Simulation summary

When the etch step (*Ge)SiCl3 → *GeCl + SiCl2(g) (SiCl2 leaving; once the site has reacted with 2 Cl2) on Si0.5Ge0.5(100)-(2×1), with one Cl on each dimer atom (at the Si that starts bonded to Cl at 2.07, Cl at 2.07, Cl at 2.08, Cl at 2.69 and Ge at 2.55 Å, whose 2.07 Å bond breaks, whose 2.55 Å bond breaks, 1.22 nm² cell) is calculated with RPBE//r²SCAN+rVV10 (remark: r2SCAN+rVV10 missed its lab check on barriers; includes the strain of a crowded layer; may include the relief of strain in an etched pit; one random arrangement of the alloy; other bonds change too), the reverse barrier (from the adsorbed products) is 0.63 eV.

We ran HSE06 hybrid DFT on a regular Si-N bond near the interface of nitrided SiO2 on Si(001) (1.5 Å into the amorphous SiO2 from interface 1, total charge 0, reaction: Si-N + H2 → Si-H + H-N) (remark: one path at one site in one model; may include a change elsewhere in the stack; not checked against measurements) and found that its reverse barrier is 1.91 eV.

We ran r²SCAN+rVV10 on the reaction Si-H* + SiH2(NEt2)2 → Si-SiH2(NEt2)* + HNEt2 (ligand exchange on a hydrogen-ended surface) on dimerized Si(100)-(2×1), θ(H) = 1 ML, one H on every dimer atom (periodic surface cell, 1.18 nm²) (remark: not checked against measurements; a higher saddle may lie on the way; a lower path may exist; crowded by its periodic images; the by-product is still bonded; the saddle covers only part of the step; the saddle may be that of another motion) and found that its reverse barrier (from the adsorbed products) is 0.26 eV.

We ran RPBE//r²SCAN+rVV10 on the etch step *Ga + *OH + HI(g) → *Ga-I + H2O(g) (HI turning OH into H2O) on GaAs(110), with one OH on each top Ga and one H on each top As (1.35 nm^2 surface supercell) (remark: not checked against measurements; a higher saddle may lie on the way; the saddle covers only a later part of the step; the saddle covers only part of the step; the surface is metastable, as it has a lower form) and found that its reverse barrier (from the adsorbed products) is 0.74 eV.

We ran RPBE on the •Si≡C3 defect near the SiO2/4H-SiC(1-100) interface (0.2 Å into the 4H-SiC from interface 1, total charge 0, reaction: Si• + H2 → Si-H + H) (remark: one path at one site in one model; the end was held apart, and is no minimum; a doubtful saddle; no saddle lies above both ends; the same calculation in HSE06 missed its lab check) and found that its reverse barrier is 0.00 eV.

When O vacancy in the vicinity of the a-InGaZnO4/a-SiO2 interface (model no. 2) (1.2 Å into the amorphous InGaZnO4 from interface 1, total charge 0, reaction: the O vacancy + H2 → 2 H on its cations) is calculated with r2SCAN meta-GGA (remark: one path at one site in one model; the products have a lower arrangement; not checked against measurements), the reverse barrier is 0.80 eV and the reaction energy (final less initial state) is 0.29 eV.

We ran HSE06-D3(BJ)//r²SCAN+rVV10 on the reaction O-H* + SiH2(NEt2)2 → O-SiH2(NEt2)* + HNEt2 (first ligand exchange) on a-SiO2 with 4.1 OH/nm² (periodic surface cell, 1.45 nm²) (remark: r2SCAN+rVV10 missed its lab check on barriers; a higher saddle may lie on the way; one patch of a glass that a learned potential made; the by-product is still bonded) and found that its reverse barrier (from the adsorbed products) is 0.16 eV.

When a threefold-coordinated As with a dangling bond, bonded to one As, one Ga and one In, near the interface of Al2O3 on the As-terminated In0.5Ga0.5As(001) surface (1.3 Å into the In0.5Ga0.5As from interface 1, the upper As-terminated (001) face of In0.5Ga0.5As against Al2O3, total charge 0, reaction: As• + H2O → As-OH + H) is calculated with HSE06 hybrid DFT (remark: one path at one site in one model; the released atom ends up bonded, not free; an end point may not be fully relaxed; may include a change elsewhere in the stack; more than one step, with one saddle converged; not checked against measurements), the reverse barrier is 0.69 eV.

We ran r2SCAN meta-GGA on an Si2=N• dangling bond near the Si3N4/Si(001) interface (4.3 Å into the amorphous Si3N4 from interface 2, total charge 0, reaction: N• + H2 → N-H + H) (remark: one path at one site in one model; not checked against measurements) and found that its reverse barrier is 0.51 eV.

We ran r²SCAN+rVV10 on the etch step *AlCl + *OH + HF(g) + HF(g) → *AlCl-F + HF(g) + H2O(g) (HF turning OH into H2O, with a second HF as the proton's relay) on alpha-Al2O3 (0001) after chlorination, with 5.1 singly coordinated Cl and 5.1 bridging OH per nm² (supercell cross-section 1.37 nm²) (remark: not checked against measurements; the product is barely a minimum) and found that its reverse barrier (from the adsorbed products) is 0.02 eV.

We ran HISS on missing O atom near the interface of amorphous Al2O3 with amorphous InGa3Zn2O8 (1.7 Å into the amorphous InGa3Zn2O8 from interface 2, total charge +1, reaction: H in the O vacancy → the vacancy + H on a nearby anion) (remark: one path at one site in one model; an end point may not be fully relaxed; the path dips below its end; not checked against measurements) and found that its reverse barrier is 1.63 eV and its reaction energy (final less initial state) is 0.31 eV.

We ran rev-vdW-DF2//r²SCAN+rVV10 on the etch step (*Ge)GeF3 + H2O(g) → *GeH + GeF3(OH)(g) (H2O breaking the last Ge-Ge back bond; once the site has reacted with 2 HF) on Ge(100)-(2×1), with one H on each dimer atom (1.28 nm² cell) (remark: r2SCAN+rVV10 missed its lab check on barriers; may include the relief of strain in an etched pit) and found that its reverse barrier (from the adsorbed products) is 1.52 eV.

We ran r2SCAN meta-GGA on regular network O atom close to the interface of amorphous HfO2 on amorphous In3GaZn2O8 (3.4 Å into the amorphous HfO2 from interface 2, total charge +1, reaction: O-H → H on another O, sought towards the channel's middle) (remark: one path at one site in one model; the products have a lower arrangement; not checked against measurements) and found that its reverse barrier is 0.31 eV and its reaction energy (final less initial state) is -0.06 eV.

We ran r²SCAN+rVV10 on the reaction SiCl3CH3(g) → SiCl2CH3* + Cl* (dissociative adsorption) at two neighbouring atoms of a step's edge (bare Si and bare Si) on 4H-SiC(000-1) with single-bilayer steps and hydrogen passivation everywhere but the reaction site (periodic surface cell, 2.62 nm²) (remark: this method missed its lab check on barriers; a barrierless path may exist; a higher saddle may lie on the way; a spin crossing wasn't calculated) and found that its reverse barrier is 2.86 eV.

We ran HSE06 hybrid DFT on a Si dangling bond (backed by two Si and one Ge, a centre of the Pb family) near the interface of SiO2 on strained Si0.75Ge0.25(001), lattice-matched in-plane to Si (0.9 Å into the Si0.75Ge0.25 from interface 1, total charge 0, reaction: Si-H + HF → Si-F + H2) (remark: one path at one site in one model; the products have a lower arrangement; not checked against measurements) and found that its reverse barrier is 1.95 eV and its reaction energy (final less initial state) is -0.34 eV.

When the etch step (*N)2(*NH)Si(NH2) + HF(g) → (*N)2(*NH)SiF + NH3(g) (HF replacing NH2, with a neighbouring group of the surface as the proton's relay) on β-Si3N4(0001) with 6.0 NH2 and 6.0 NH per nm² (1.50 nm² cell) is calculated with RPBE//r²SCAN+rVV10 (remark: r2SCAN+rVV10 missed its lab check on barriers; a higher saddle may lie on the way; the saddle covers only a later part of the step; the saddle covers only part of the step), the reverse barrier (from the adsorbed products) is 2.41 eV.

When an unsaturated bond on a Ga atom bonded to three N atoms, close to the interface of SiO2 on the polar faces of Al0.25Ga0.75N (0.6 Å into the Al0.25Ga0.75N from interface 1, the metal face, (0001), of Al0.25Ga0.75N against SiO2, total charge 0, reaction: Ga• + H2O → Ga-OH + H) is calculated with LC-ωPBE (remark: one path at one site in one model; the released atom ends up bonded, not free; an end point may not be fully relaxed; may include a change elsewhere in the stack; the end is hardly a minimum; more than one step, with one saddle converged; the products have a lower arrangement; no saddle lies above both ends; not checked against measurements), the reverse barrier is 0.00 eV.

When the reaction SiMe3(NMe2) → SiMe3* + NMe2* (dissociative adsorption) on bare wz-ZnO(10-10) surface (periodic surface cell, 1.34 nm²) is calculated with RPBE//r²SCAN+rVV10 (remark: r2SCAN+rVV10 missed its lab check on barriers; a structure isn't fully relaxed; charge probably enters the slab's conduction band, so it's sensitive to the k-mesh and method), the reverse barrier is 0.53 eV.